interstitial H near the interface of SiO2 on relaxed Si0.25Ge0.75(001) (amorphous SiO2 layer, 1.5 Å away from interface 2, bonded to 1 oxygen when the charge is +1 and to 1 silicon when it is -1) was studied in HISS (remark: one site in one model; the H stays a proton, with its electrons on the stack's own atoms; the same calculation in HSE06 missed its lab check), where its thermodynamic charge-state transition energy (+1/0) from the valence band top of Si0.25Ge0.75 equals 0.50 eV.